DFT results

HSE06 gives a thin (0001)-oriented layer of Cu3 Mg3 Y1 (≈9-Å-thick layer with the outermost Mg substituted by Cd, indices in the ordered crystal's lattice basis) a computed band gap of 0.00 eV.
GGA-PBEsol predicts that As1 S3 Sc4(100) surface (I4/mmm) (slab thickness = 5.2 Å) has a computed band gap of 0.00 eV.
r²SCAN gives Al4 Co2 Ir1 (R-3m) a computed band gap of 0.00 eV.
r²SCAN+D3(BJ) gives As (P-3m1) a computed band gap of 0.00 eV. Experimentally, As (amorphous) has a band gap of 1.18 eV (300 K).
LDA gives NaLiAg4Cl6 (Cmmm) a computed band gap of 1.10 eV.
rVV10 gives Hf2 S3 Se1 (P2_1/m) a computed band gap of 0.80 eV.
r²SCAN predicts that Nb2 Si2 W1(100) surface (P4/mbm) (slab thickness = 9.8 Å) has a computed band gap of 0.00 eV.
HSE06 gives Ge4 Mo1 Si4 Ti2 W1 (C222) a computed band gap of 0.00 eV.